First-principles data

| Compound | Space group | System | Functional | Result | experimental value |
|---|---|---|---|---|---|
| LiAl5O8 | P4332 | - | hybrid DFT (HSE06) | magnetization M 0.00 μB/atom | - |
| tetragonal TaNbO4 | I41, #80 | - | hybrid DFT (HSE06) | calculated min. direct gap 1.50 eV; calculated band gap including spin-orbit coupling 1.20 eV | - |
| CdGa2Se2S2 | C2 | - | G0W0 with spin-orbit coupling | calculated band gap 3.12 eV | CdGa2Se2S2 (phase not stated): band gap 2.67 eV (300 K, direct, absorption) |
| orthorhombic LaTh2As3 | Immm, #71 | - | r²SCAN+rVV10 | ρ 8.30 g cm⁻³; formation energy ΔE_cp relative to the most competing phases 3 meV atom⁻¹; cohesive energy E_c 6.05 eV atom⁻¹; electronic DOS g(E_F) 0.48 per eV per atom | - |
| monoclinic SiBr2F2 | C2/c, #15 | - | r²SCAN+rVV10 | rigidity modulus 5 GPa; Young's modulus 12 GPa | - |
| monoclinic SbSe2 | C2/m, #12 | - | r²SCAN+rVV10 | ρ 5.64 g cm⁻³; formation energy ΔE_cp relative to the most competing phases -2 meV atom⁻¹; cohesive energy E_c 2.98 eV atom⁻¹ | - |
| monoclinic In23Se28 | Cm, #8 | - | r²SCAN+rVV10 | ρ 6.10 g cm⁻³; formation energy ΔE_cp relative to the most competing phases 22 meV atom⁻¹; cohesive energy E_c 3.32 eV atom⁻¹; electronic DOS g(E_F) 0.14 per eV per atom | - |
| monoclinic CuTaTeO6 | C2/m, #12 | nonmagnetic calculation | hybrid DFT (HSE06) | atomic volume 13.1 Å³/atom | - |
| alpha-MoGe2 (102) surface | - | - | RPBE | energy of hydrogen adsorption with the revised Perdew–Burke–Ernzerhof (RPBE) functional -0.07 eV; RPBE E_ad(OH) -0.18 eV; RPBE ΔΔE_ads (H − OH) 0.11 eV | - |
| Ag2CdSiTeSe3 | Cm | interstitial Co | r²SCAN+rVV10, against HSE06's band edges | donor transition level below the conduction band minimum 0.23 eV; min(E_T − E_V, E_C − E_T) for the deepest defect level 0.23 eV | - |
| orthorhombic Ti5MnCo6 | Immm, #71 | - | DFT (r2SCAN) | ΔH_f -0.41 eV atom⁻¹ | - |
| rhombohedral Tl6SnBr8 | R-3, #148 | - | r²SCAN+rVV10 | magnetization M 0.00 μB/atom | - |
| tetragonal ZnInAlTe4 | I-4, #82 | - | r²SCAN+rVV10 | ΔH_f -0.51 eV atom⁻¹ | - |
| orthorhombic Nb4AlC2 | Cmcm, #63 | - | DFT (r2SCAN) | magnetization M 0.00 μB/atom | - |
| orthorhombic Mg5Se4S (150) surface | Cmc21, #36 | - | DFT (r2SCAN) | ionization potential 6.45 eV | - |
| La2CuSb4 | P-4m2 | - | DFT (r2SCAN) | atomic volume 28.0 Å³/atom | - |